Simulation summary

[r2SCAN meta-GGA] NaPb4S5 (I4/m, No. 87): α²F-weighted log-average phonon energy from r2SCAN = 13.3 meV, intrinsic London penetration depth calculated with r²SCAN = 90 nm, clean-limit coherence length (r2SCAN) = 192 nm, r2SCAN superconducting gap anisotropy on the Fermi surface = 49 %, electron–phonon coupling constant times mean square phonon energy in r2SCAN = 150 meV²
[r2SCAN meta-GGA] antiperovskite Ti3InC (Pm-3m, No. 221): α²F-weighted log-average phonon energy from r2SCAN = 21.8 meV, electron–phonon coupling constant times mean square phonon energy in r2SCAN = 236 meV², thermodynamic critical magnetic field at 0 K = 0 mT
[r2SCAN meta-GGA] CaRu2Si2 (I4/mmm, No. 139): α²F-weighted log-average phonon energy from r2SCAN = 22.2 meV, electron–phonon coupling constant times mean square phonon energy in r2SCAN = 134 meV²
[r2SCAN meta-GGA] Li3Al (I4/mmm, No. 139): α²F-weighted log-average phonon energy from r2SCAN = 19.0 meV, intrinsic London penetration depth calculated with r²SCAN = 47 nm, clean-limit coherence length (r2SCAN) = 350 nm, r2SCAN superconducting gap anisotropy on the Fermi surface = 22 %, electron–phonon coupling constant times mean square phonon energy in r2SCAN = 351 meV²
[r2SCAN meta-GGA] HfPd2 (I4/mmm, No. 139): α²F-weighted log-average phonon energy from r2SCAN = 10.8 meV, twice the first moment of the Eliashberg function α²F(ω) = 55 meV²
[r2SCAN meta-GGA] AgAu2 (I4/mmm, No. 139): α²F-weighted log-average phonon energy from r2SCAN = 9.1 meV, twice the first moment of the Eliashberg function α²F(ω) = 23 meV²
[r2SCAN meta-GGA] PtCuSi (Pnma): α²F-weighted log-average phonon energy from r2SCAN = 11.4 meV, intrinsic London penetration depth calculated with r²SCAN = 49 nm, clean-limit coherence length (r2SCAN) = 1213 nm, electron–phonon coupling constant times mean square phonon energy in r2SCAN = 170 meV²
[r2SCAN meta-GGA] CaPdGeSi2 (I4mm, No. 107): α²F-weighted log-average phonon energy from r2SCAN = 15.2 meV, intrinsic London penetration depth calculated with r²SCAN = 51 nm, clean-limit coherence length (r2SCAN) = 145 nm, r2SCAN superconducting gap anisotropy on the Fermi surface = 35 %, electron–phonon coupling constant times mean square phonon energy in r2SCAN = 293 meV²
[r2SCAN meta-GGA] ScMoC2 (P63/mmc): α²F-weighted log-average phonon energy from r2SCAN = 21.9 meV, intrinsic London penetration depth calculated with r²SCAN = 86 nm, clean-limit coherence length (r2SCAN) = 2 nm, r2SCAN superconducting gap anisotropy on the Fermi surface = 24 %, electron–phonon coupling constant times mean square phonon energy in r2SCAN = 3080 meV²
[r2SCAN meta-GGA] Sr2RhIr4B4 (Fmmm, No. 69): α²F-weighted log-average phonon energy from r2SCAN = 27.2 meV, intrinsic London penetration depth calculated with r²SCAN = 78 nm, clean-limit coherence length (r2SCAN) = 36 nm, r2SCAN superconducting gap anisotropy on the Fermi surface = 90 %, electron–phonon coupling constant times mean square phonon energy in r2SCAN = 1101 meV²
[r2SCAN meta-GGA] CoCuBe2 (I4/mmm, No. 139): α²F-weighted log-average phonon energy from r2SCAN = 29.1 meV, electron–phonon coupling constant times mean square phonon energy in r2SCAN = 389 meV²
[r2SCAN meta-GGA] ScZrMoTc3 (R3m, No. 160): α²F-weighted log-average phonon energy from r2SCAN = 15.1 meV, intrinsic London penetration depth calculated with r²SCAN = 56 nm, clean-limit coherence length (r2SCAN) = 35 nm, r2SCAN superconducting gap anisotropy on the Fermi surface = 44 %, electron–phonon coupling constant times mean square phonon energy in r2SCAN = 291 meV², Jd (clean limit) = 90 MA/cm²
[r2SCAN meta-GGA] RhBe6 (P-6m2, No. 187): α²F-weighted log-average phonon energy from r2SCAN = 39.7 meV, London magnetic penetration depth of the defect-free crystal = 56 nm, clean-limit coherence length (r2SCAN) = 2577 nm, electron–phonon coupling constant times mean square phonon energy in r2SCAN = 946 meV²
[r2SCAN meta-GGA] Li4Be2GeSi (P-6m2, No. 187): α²F-weighted log-average phonon energy from r2SCAN = 40.7 meV, electron–phonon coupling constant times mean square phonon energy in r2SCAN = 609 meV²
[r2SCAN meta-GGA] Ti3GeC2 MAX phase: α²F-weighted log-average phonon energy from r2SCAN = 29.8 meV, electron–phonon coupling constant times mean square phonon energy in r2SCAN = 482 meV²
[r2SCAN meta-GGA] LiSr2RhH6 (Fm-3m): α²F-weighted log-average phonon energy from r2SCAN = 55.8 meV, intrinsic London penetration depth calculated with r²SCAN = 82 nm, clean-limit coherence length (r2SCAN) = 161 nm, r2SCAN superconducting gap anisotropy on the Fermi surface = 22 %, electron–phonon coupling constant times mean square phonon energy in r2SCAN = 4108 meV²